Simulation summary

With ωB97M-V//ωB97X-D3(BJ), we obtain for dissociative electron capture by gaseous HfHF2 to give HfHF + F⁻ (remark: not checked against measurements; spin-contaminated) an Eth (thermochemical, 0 K) of 3.62 eV.
With PBE0-D3(BJ)//ωB97X-D3(BJ), we obtain for ion-pair production in the gas phase (e + SiClBr2I → SiClBrI⁺ + Br⁻ + e) (remark: not checked against measurements) an Eth (thermochemical, 0 K) of 8.01 eV.
With CCSD(T)//ωB97X-D3(BJ), we obtain for the gas-phase dissociative electron attachment e⁻ + TiEtCl3 → TiEtCl2 + Cl⁻ (remark: not checked against measurements; some of this molecule's thresholds have a large triples correction) an Eth (thermochemical, 0 K) of 0.83 eV.
Calculations on the gas-phase dissociative electron attachment e⁻ + MoPhCl5 → MoCl5⁻ + Ph with ωB97M-V//ωB97X-D3(BJ) (remark: not checked against measurements; far from the other functionals) yield an Eth (thermochemical, 0 K) of -3.77 eV.
Calculations on the dissociative (e,2e) ionization of gas-phase Ge(SiCl3)Cl3 to SiCl3⁺ and neutral GeCl3 with ωB97M-V//ωB97X-D3(BJ) (remark: not checked against measurements) yield an Eth (thermochemical, 0 K) of 10.68 eV.
With B2GP-PLYP-D3(BJ)//ωB97X-D3(BJ), we obtain for dissociative electron capture by gaseous GeHFCl2 to give GeFCl2 + H⁻ (remark: not checked against measurements) an Eth (thermochemical, 0 K) of 2.84 eV.
Calculations on the gas-phase ion-pair formation e⁻ + IrCp(CO)(OH2) → IrCp(OH2)⁻ (as loosely held pieces) + CO⁺ + e⁻ with B2GP-PLYP-D3(BJ)//ωB97X-D3(BJ) (remark: not checked against measurements) yield an Eth (thermochemical, 0 K) of 16.51 eV.
Calculations on the gas-phase dissociative ionization e⁻ + SiMe3(CF3) → SiMe3⁺ + CF3 + 2 e⁻ with r²SCAN-D4//ωB97X-D3(BJ) (remark: not checked against measurements) yield an Eth (thermochemical, 0 K) of 9.99 eV.
With PBE0-D3(BJ)//ωB97X-D3(BJ), we obtain for the gas-phase dissociative electron attachment e⁻ + GaH2Cl → GaHCl + H⁻ (remark: not checked against measurements) an Eth (thermochemical, 0 K) of 2.59 eV.
Calculations on dissociative electron capture by gaseous PtO2 to give PtO + O⁻ with r²SCAN-D4//ωB97X-D3(BJ) (remark: not checked against measurements) yield an Eth (thermochemical, 0 K) of 3.55 eV.
Calculations on the electron-attachment-induced fragmentation of vapor-phase TaOI into TaI⁻ and neutral O with PBE0-D3(BJ)//ωB97X-D3(BJ) (remark: not checked against measurements; a ground state's spin is unsure) yield an Eth (thermochemical, 0 K) of 6.55 eV.
Calculations on the reaction CHFI(g) + e⁻ → CFI⁺(g) + H(g) + 2e⁻ with ωB97M-V//ωB97X-D3(BJ) (remark: not checked against measurements) yield an Eth (thermochemical, 0 K) of 12.65 eV.
Calculations on the gas-phase ion-pair formation e⁻ + GeF4(NCMe) → GeF3(NCMe)⁺ + F⁻ + e⁻ (NCMe: acetonitrile) with PBE0-D3(BJ)//ωB97X-D3(BJ) (remark: not checked against measurements) yield an Eth (thermochemical, 0 K) of 8.60 eV.
Calculations on the gas-phase dissociative electron attachment e⁻ + imidazole → C3H3N2⁻ (SMILES C1=CN=C[N]1) + H with PBE0-D3(BJ)//ωB97X-D3(BJ) (remark: not checked against measurements) yield an Eth (thermochemical, 0 K) of 1.55 eV.
Calculations on the gas-phase dissociative electron attachment e⁻ + (CH2SiCl2)2 → C2H3Cl4Si2 (SMILES Cl[Si]1(Cl)[CH][Si](Cl)(Cl)C1) + H⁻ (parent molecule: 1,1,3,3-tetrachloro-1,3-disilacyclobutane) with ωB97M-V//ωB97X-D3(BJ) (remark: not checked against measurements) yield an Eth (thermochemical, 0 K) of 3.48 eV.
Calculations on the electron-attachment-induced fragmentation of vapor-phase Ti(O)H2 into TiH2⁻ and neutral O with PBE0-D3(BJ)//ωB97X-D3(BJ) (remark: not checked against measurements; a ground state's spin is unsure) yield an Eth (thermochemical, 0 K) of 6.06 eV.
With PBE0-D3(BJ)//ωB97X-D3(BJ), we obtain for the gas-phase ion-pair formation e⁻ + VO(OiPr) → V(OiPr)⁺ + O⁻ + e⁻ (remark: not checked against measurements) an Eth (thermochemical, 0 K) of 11.16 eV.
Calculations on the gas-phase dissociative electron attachment e⁻ + CHF2CF2CH2F → CH2FCF2⁻ (as loosely held pieces) + CHF2 (parent molecule: 1,1,2,2,3-pentafluoropropane) with ωB97M-V//ωB97X-D3(BJ) (remark: not checked against measurements) yield an Eth (thermochemical, 0 K) of 1.78 eV.
With ωB97M-V//ωB97X-D3(BJ), we obtain for the gas-phase ion-pair formation e⁻ + Hf(EtCp)(NMe2)2 → Hf(EtCp)(NMe2)⁺ (rearranged) + NMe2⁻ + e⁻ (remark: not checked against measurements) an Eth (thermochemical, 0 K) of 8.64 eV.
With B2GP-PLYP-D3(BJ)//ωB97X-D3(BJ), we obtain for the reaction Mg(SiH3)Cl(g) + e⁻ → Mg(SiH3)⁺(g) + Cl(g) + 2e⁻ (remark: not checked against measurements) an Eth (thermochemical, 0 K) of 11.21 eV.
Calculations on dissociative electron capture by gaseous SnHBr to give SnH + Br⁻ with PBE0-D3(BJ)//ωB97X-D3(BJ) (remark: not checked against measurements) yield an Eth (thermochemical, 0 K) of 0.08 eV.
Calculations on the gas-phase dissociative electron attachment e⁻ + tBuCHO → (CH3)3CCO + H⁻ (parent molecule: 2,2-dimethylpropanal) with B2GP-PLYP-D3(BJ)//ωB97X-D3(BJ) (remark: not checked against measurements) yield an Eth (thermochemical, 0 K) of 3.17 eV.
With CCSD(T)//ωB97X-D3(BJ), we obtain for dissociative ionization of gaseous IrClBr into IrCl + Br⁺ + 2 e⁻ by electron impact (remark: not checked against measurements; includes a large, rough spin-orbit shift) an Eth (thermochemical, 0 K) of 15.12 eV.
With CCSD(T)//ωB97X-D3(BJ), we obtain for the gas-phase dissociative ionization e⁻ + HfMeF2 → HfF2⁺ + CH3 + 2 e⁻ (remark: not checked against measurements) an Eth (thermochemical, 0 K) of 10.67 eV.